Calculated properties

Within r2SCAN+U+rVV10 shifted to the HSE06 gap, Cr$_{2}$MnO$_{8}$ [P$\bar{3}$] is found to have an absorption threshold for vertical transitions at α = 1 μm⁻¹ of 2.92 eV, a calculated absorption threshold measured from the band-gap energy of 0.12 eV, an absorption threshold for vertical transitions at α = 10 μm⁻¹ of 3.16 eV, a direct-transition absorption coefficient α(589 nm) of 0.00 per μm and an ideal solar cell efficiency η (thickness L = 0.5 μm, direct absorption) of 5.3 %. C9H9BrO3 [P21] was studied in r2SCAN+rVV10 shifted to the HSE06 gap, where its absorption threshold for vertical transitions at α = 1 μm⁻¹ equals 4.80 eV, its calculated absorption threshold measured from the band-gap energy equals 0.20 eV, its absorption threshold for vertical transitions at α = 10 μm⁻¹ equals 4.93 eV, its direct-transition absorption coefficient α(589 nm) equals 0.00 per μm and its ideal solar cell efficiency η (thickness L = 0.5 μm, direct absorption) equals 0.0 %. Within r2SCAN+rVV10 shifted to the HSE06 gap, C17H17NO2S [P21] is found to have an absorption threshold for vertical transitions at α = 1 μm⁻¹ of 4.27 eV, a calculated absorption threshold measured from the band-gap energy of 0.03 eV, an absorption threshold for vertical transitions at α = 10 μm⁻¹ of 4.30 eV, a direct-transition absorption coefficient α(589 nm) of 0.00 per μm and an ideal solar cell efficiency η (thickness L = 0.5 μm, direct absorption) of 0.0 %. BrI$_{2}$Li$_{2}$Na [Cmc2$_{1}$] was studied in r2SCAN+rVV10 shifted to the HSE06 gap, where its absorption threshold for vertical transitions at α = 1 μm⁻¹ equals 5.22 eV, its calculated absorption threshold measured from the band-gap energy equals 0.06 eV, its absorption threshold for vertical transitions at α = 10 μm⁻¹ equals 6.02 eV, its direct-transition absorption coefficient α(589 nm) equals 0.00 per μm and its ideal solar cell efficiency η (thickness L = 0.5 μm, direct absorption) equals 0.0 %. MgO$_{6}$SiTe [P$\bar{3}$1c] was studied in r2SCAN shifted to the HSE06 gap, where its absorption threshold for vertical transitions at α = 1 μm⁻¹ equals 5.46 eV, its calculated absorption threshold measured from the band-gap energy equals 0.25 eV, its absorption threshold for vertical transitions at α = 10 μm⁻¹ equals 6.00 eV, its direct-transition absorption coefficient α(589 nm) equals 0.00 per μm and its ideal solar cell efficiency η (thickness L = 0.5 μm, direct absorption) equals 0.0 %. Li8ThO6 [R-3] was studied in r2SCAN shifted to the HSE06 gap, where its absorption threshold for vertical transitions at α = 1 μm⁻¹ equals 6.36 eV, its calculated absorption threshold measured from the band-gap energy equals 0.32 eV, its absorption threshold for vertical transitions at α = 10 μm⁻¹ equals 7.03 eV, its direct-transition absorption coefficient α(589 nm) equals 0.00 per μm and its ideal solar cell efficiency η (thickness L = 0.5 μm, direct absorption) equals 0.0 %. Within r2SCAN shifted to the HSE06 gap, CNpO$_{5}$Tl [P6$_{3}$/mmc] is found to have an absorption threshold for vertical transitions at α = 1 μm⁻¹ of 4.65 eV, a calculated absorption threshold measured from the band-gap energy of 0.62 eV, an absorption threshold for vertical transitions at α = 10 μm⁻¹ of 7.09 eV, a direct-transition absorption coefficient α(589 nm) of 0.00 per μm and an ideal solar cell efficiency η (thickness L = 0.5 μm, direct absorption) of 0.0 %. Within r2SCAN shifted to the HSE06 gap, MoN$_{4}$Sr$_{3}$ [Pbca] is found to have an absorption threshold for vertical transitions at α = 1 μm⁻¹ of 3.38 eV, a calculated absorption threshold measured from the band-gap energy of 0.12 eV, an absorption threshold for vertical transitions at α = 10 μm⁻¹ of 3.59 eV, a direct-transition absorption coefficient α(589 nm) of 0.00 per μm and an ideal solar cell efficiency η (thickness L = 0.5 μm, direct absorption) of 1.9 %. Within r2SCAN shifted to the HSE06 gap, Ba$_{3}$CeO$_{9}$Pu$_{2}$ [P$\bar{3}$m1] is found to have an absorption threshold for vertical transitions at α = 1 μm⁻¹ of 3.19 eV, a calculated absorption threshold measured from the band-gap energy of 0.02 eV, an absorption threshold for vertical transitions at α = 10 μm⁻¹ of 3.78 eV, a direct-transition absorption coefficient α(589 nm) of 0.00 per μm and an ideal solar cell efficiency η (thickness L = 0.5 μm, direct absorption) of 0.8 %. Cl$_{6}$Cs$_{2}$KTl$_{3}$ [C2/m] was studied in r2SCAN+rVV10 shifted to the HSE06 gap, where its absorption threshold for vertical transitions at α = 1 μm⁻¹ equals 4.82 eV, its calculated absorption threshold measured from the band-gap energy equals 0.33 eV, its absorption threshold for vertical transitions at α = 10 μm⁻¹ equals 5.14 eV, its direct-transition absorption coefficient α(589 nm) equals 0.00 per μm and its ideal solar cell efficiency η (thickness L = 0.5 μm, direct absorption) equals 0.0 %. Within r2SCAN shifted to the HSE06 gap, hafnium pyrophosphate [Pnnm] is found to have an absorption threshold for vertical transitions at α = 1 μm⁻¹ of 7.27 eV, a calculated absorption threshold measured from the band-gap energy of 0.49 eV, an absorption threshold for vertical transitions at α = 10 μm⁻¹ of 7.44 eV, a direct-transition absorption coefficient α(589 nm) of 0.00 per μm and an ideal solar cell efficiency η (thickness L = 0.5 μm, direct absorption) of 0.0 %. Br$_{8}$Na$_{2}$SrTh [P2/m] was studied in r2SCAN+rVV10 shifted to the HSE06 gap, where its absorption threshold for vertical transitions at α = 1 μm⁻¹ equals 4.69 eV, its calculated absorption threshold measured from the band-gap energy equals 0.29 eV, its absorption threshold for vertical transitions at α = 10 μm⁻¹ equals 5.43 eV, its direct-transition absorption coefficient α(589 nm) equals 0.00 per μm and its ideal solar cell efficiency η (thickness L = 0.5 μm, direct absorption) equals 0.0 %. Within r2SCAN+rVV10 shifted to the HSE06 gap, C$_{10}$H$_{12}$N$_{2}$O$_{2}$ [P2$_{1}$] is found to have an absorption threshold for vertical transitions at α = 1 μm⁻¹ of 3.09 eV, a calculated absorption threshold measured from the band-gap energy of 0.02 eV, an absorption threshold for vertical transitions at α = 10 μm⁻¹ of 3.31 eV, a direct-transition absorption coefficient α(589 nm) of 0.00 per μm and an ideal solar cell efficiency η (thickness L = 0.5 μm, direct absorption) of 2.8 %. C24H36N2O6 [P-1] was studied in r2SCAN+rVV10 shifted to the HSE06 gap, where its absorption threshold for vertical transitions at α = 1 μm⁻¹ equals 3.80 eV, its calculated absorption threshold measured from the band-gap energy equals 0.04 eV, its absorption threshold for vertical transitions at α = 10 μm⁻¹ equals 3.91 eV, its direct-transition absorption coefficient α(589 nm) equals 0.00 per μm and its ideal solar cell efficiency η (thickness L = 0.5 μm, direct absorption) equals 0.3 %. CsAlTe2 [C2/c] was studied in r2SCAN+rVV10 shifted to the HSE06 gap, where its absorption threshold for vertical transitions at α = 1 μm⁻¹ equals 3.24 eV, its calculated absorption threshold measured from the band-gap energy equals 0.47 eV, its absorption threshold for vertical transitions at α = 10 μm⁻¹ equals 3.86 eV, its direct-transition absorption coefficient α(589 nm) equals 0.00 per μm and its ideal solar cell efficiency η (thickness L = 0.5 μm, direct absorption) equals 2.4 %. double perovskite AlCa$_{2}$O$_{6}$Ta was studied in r2SCAN shifted to the HSE06 gap, where its absorption threshold for vertical transitions at α = 1 μm⁻¹ equals 6.03 eV, its calculated absorption threshold measured from the band-gap energy equals 0.15 eV, its absorption threshold for vertical transitions at α = 10 μm⁻¹ equals 6.19 eV, its direct-transition absorption coefficient α(589 nm) equals 0.00 per μm and its ideal solar cell efficiency η (thickness L = 0.5 μm, direct absorption) equals 0.0 %.